Computed values

ωB97M-V//ωB97X-D3(BJ) gives gaseous NbCl5(thf) (name: pentachloro(tetrahydrofuran)niobium) a Nb 4d weight in the excess-electron MO of the relaxed anion of 68 %, a Cl 3p weight in the excess-electron MO of the relaxed anion of 26 %, a contribution from outside the free atoms' occupied shells to the extra electron's orbital in the optimised anion of 6 % and a root-mean-square (RMS) radius of the orbital occupied by the extra electron in the geometry-optimized anion of 1.7 Å.